Computed values

PBEsol ΔSCF on r2SCAN+rVV10 geometries run on hydroxylated monoclinic ZrO2(001), with 7.5 bridging OH per nm², surface Zr atom (bonded to 6 O, and to Cl of the adsorbate; 1.1 Å below the adsorbate-free surface's top heavy atom) beside the adsorbed product of the step O-H* + AlCl3 → O-AlCl2* + HCl, coverage 0.93 per nm² (remark: its lab check passed, but had no case like this; the product may have lower forms; less sure for a transition metal in a compound) finished: XPS chemical shift of Zr 3d5/2 from the substrate component = 0.00 eV